Computed values

We ran HSE06 on a Ni dopant on a Hf site in monoclinic hafnia (P21/c, monoclinic) (charge -2, spin 1, about C1 symmetry, nucleus: Ni with 4 O at 1.97 to 2.20 Å, part of the defect and with the most spin) (remark: transition-metal guests' couplings missed their lab check; much of the isotropic part may be the PAW potential's error; the orbital term is left out, and may be large) and found that its isotropic component of the nickel-61 hyperfine tensor is 72.6 MHz.
When an O atom (bonded to 2 Ga and 1 Zn at 1.83 to 2.06 Å) in InGaZnO4 (amorphous, low density, 4.75 g/cm³) (pristine, quenched model 5) is calculated with r²SCAN with semicore states (remark: such values missed their lab check; a learned potential made the glass), the ¹⁷O quadrupole coupling C_Q (eQV_zz/h) is 5.44 MHz.